With hybrid DFT (HSE06), we obtain for Ga in place of Si at the interface of SiO2 on Si(001), graded model (1.69×10¹⁴ per cm²) (remark: energies inside the insulator are largely the cost of charging the slab; an idealized interface; this method failed its lab check) an energy relative to the main interface site (in place of Si, in the interior of Si) of 0.13 eV and an energy relative to the main interface site (in place of Si, in the third atomic layer of Si) of 0.00 eV.
Calculations on ZrS2(0001) (P-3m1) deposited on SnSe2(0001) (P-3m1) with r2SCAN+rVV10 yield a work of separation of 0.29 J/m², a shortest distance across of 3.72 Å and an interface dipole of -0.04 eV.